organosilicate glass (SiCOH) with two methyl groups to three Si (modelled as Si27C18O45H54), reaction Si-CH3 + NH3 → Si-NH2 + CH4 of one molecule with one Si-CH3 bond, at one 1.84 Å bond picked as typical, with the attacked Si bonded to 3 O and 1 C, and the leaving C to 3 H and 1 Si at angles of 109°, 110° and 113° to the bond, before the molecule comes by r2SCAN+rVV10 (remark: the glass is a bond-switching model) → q_Bader(attacked Si) 3.16 e, Bader charge on the leaving C atom -0.80 e